DFT results

gas-phase reaction HfCpCl3 → HfCl3 + Cp | a collision-limit estimate on r2SCAN-D4//PBE0-D3(BJ) with Lindemann falloff (remark: not checked against measurements) | decadic logarithm of the maximum rate coefficient in s⁻¹ at 300 °C in 100 Pa of N₂: -18.2